When a (010)-oriented surface of V<sub>3</sub>W<sub>3</sub>Cr<sub>2</sub> (space group Immm, orthorhombic) (4.3 Å film) is calculated with GAM (remark: doubtful: it includes the strain energy of another functional's geometry), the specific surface energy is 3.7 J/m².